{"compound": "Ho2CuB4O10", "space_group": "P21/c, No. 14", "method": "r²SCAN+U", "Cu local moment (4f moments not included) [μ_B]": 0.71}
{"compound": "double perovskite Tb2NiMnO6", "method": "r²SCAN+U", "Ni local moment (4f moments not included) [μ_B]": 1.65, "Mn local moment (4f moments not included) [μ_B]": 2.71}
{"compound": "Tm2CuB4O10", "space_group": "P21/c", "method": "DFT (r2SCAN)", "Cu local moment (4f moments not included) [μ_B]": 0.68}
{"compound": "TmFe6Ga6", "space_group": "Immm, No. 71", "method": "DFT (r2SCAN)", "Tm local moment (4f moments not included) [μ_B]": -0.15}
{"compound": "TbScGe", "space_group": "I4/mmm, No. 139", "method": "DFT (r2SCAN)", "Tb local moment (4f moments not included) [μ_B]": 0.20, "Sc local moment (4f moments not included) [μ_B]": 0.26, "Ge local moment (4f moments not included) [μ_B]": -0.05}
{"compound": "Nd2Co2Al", "space_group": "Immm, No. 71", "method": "DFT (r2SCAN)", "Nd local moment (4f moments not included) [μ_B]": -0.10, "Co local moment (4f moments not included) [μ_B]": 1.51}
{"compound": "NdFe2Si2", "space_group": "I4/mmm, No. 139", "method": "DFT (r2SCAN)", "Fe local moment (4f moments not included) [μ_B]": 2.66, "Si local moment (4f moments not included) [μ_B]": -0.07}
{"compound": "Dy6CoTe2", "space_group": "P-62m, No. 189", "method": "r²SCAN+rVV10", "Co local moment (4f moments not included) [μ_B]": 1.00}
{"compound": "Ho2In", "space_group": "P63/mmc, No. 194", "method": "DFT (r2SCAN)", "In local moment (4f moments not included) [μ_B]": -0.04}
{"compound": "Er2Mn2O7 pyrochlore", "method": "r²SCAN+U", "Mn local moment (4f moments not included) [μ_B]": 2.70}
{"compound": "Tb6PuO12", "space_group": "R-3, No. 148", "method": "DFT (r2SCAN)", "Pu local moment (4f moments not included) [μ_B]": 2.06}
{"compound": "NdNpO4", "space_group": "R-3m, No. 166", "method": "DFT (r2SCAN)", "Np local moment (4f moments not included) [μ_B]": 1.82}
{"compound": "Ho6CoTe2", "space_group": "P-62m, No. 189", "method": "r²SCAN+rVV10", "Co local moment (4f moments not included) [μ_B]": 0.97}
{"compound": "BaTbMn2O6", "space_group": "Cmmm, No. 65", "method": "r²SCAN+U", "Mn local moment (4f moments not included) [μ_B]": 3.11}
{"compound": "PrCm5N6", "space_group": "C2/m", "method": "DFT (r2SCAN)", "Pr local moment (4f moments not included) [μ_B]": 0.07}
{"compound": "C15 PrFe2", "method": "DFT (r2SCAN)", "Pr local moment (4f moments not included) [μ_B]": -0.48, "Fe local moment (4f moments not included) [μ_B]": 2.67}
{"compound": "Tb2CuB8O16", "space_group": "P21/c, No. 14", "method": "r²SCAN+U", "Cu local moment (4f moments not included) [μ_B]": 0.74}
{"compound": "Nd3MnBi5", "space_group": "P63/mcm, No. 193", "method": "r²SCAN+rVV10", "Mn local moment (4f moments not included) [μ_B]": 4.16}
{"compound": "Tm6Mn23", "space_group": "Fm-3m, No. 225", "method": "DFT (r2SCAN)", "Tm local moment (4f moments not included) [μ_B]": 0.13}
{"compound": "SmMn6Sn6", "space_group": "P6/mmm, No. 191", "method": "DFT (r2SCAN)", "Sm local moment (4f moments not included) [μ_B]": -0.21, "Mn local moment (4f moments not included) [μ_B]": 3.79}